Computed values

We ran DFT-PBEsol on Hf2Ti3N5 in Immm (+3% (010) biaxial strain) and found that its unit cell dimension a is 3.159 Å, its b is 4.304 Å, its c is 15.76 Å, its ρ_calc is 8.846 g/cm³, its mean nearest-neighbour distance is 2.152 Å and its minimum first-shell distance around Hf is 2.153 Å.